Computed values

According to r2SCAN ΔSCF on r2SCAN+rVV10 geometries, an F atom (in FN; bonded to N) of reacted NF3 (split into FN (on Ge and Si), F (on Si) and F (on Ge)) on clean Si<sub>0.5</sub>Ge<sub>0.5</sub>(100)-p(2×2) with buckled dimers (at a coverage of 0.82/nm²) (remark: one random arrangement of the alloy; other products may be lower; less sure, as electrons probably drifted into a level that the hole pulls down) has a binding energy E<sub>b</sub> of the fluorine 1s level with respect to the vacuum level of the surface without adsorbates (calibrated to one measured line) of 689.50 eV.

According to r2SCAN ΔSCF on r2SCAN+rVV10 geometries, a surface F atom (bonded to Si of the adsorbate; 0.2 Å below the adsorbate-free surface's top heavy atom) beside reacted SiH3(NMe2) (split into C2H8FNSi (with F from the slab, with no bond to the surface) and H (on Si)) on silicon (100) surface in the 2×1 reconstruction with one fluorine atom bonded to each dimer atom (at a coverage of 0.85/nm²) (remark: its lab check passed, but had no case like this; other products may be lower) has a binding energy E<sub>b</sub> of the fluorine 1s level with respect to the vacuum level of the surface without adsorbates (calibrated to one measured line) of 691.61 eV.